Computed values

1. In3Ga3AlSb7 (R3m, rhombohedral): DFT (r2SCAN) (remark: without LO-TO splitting) maximum zone-center phonon frequency (no LO-TO splitting) 316 1/cm
2. GeSi2C2Sn (I-4m2): DFT (LDA) (remark: without LO-TO splitting) maximum zone-center phonon frequency (no LO-TO splitting) 632 1/cm
3. La2YHf (Pmmm, orthorhombic): DFT-PBEsol (remark: without LO-TO splitting) maximum zone-center phonon frequency (no LO-TO splitting) 128 1/cm
4. YSbV2O8 (I-4m2, tetragonal): r2SCAN+D3(BJ)-ATM (remark: without LO-TO splitting) maximum zone-center phonon frequency (no LO-TO splitting) 902 1/cm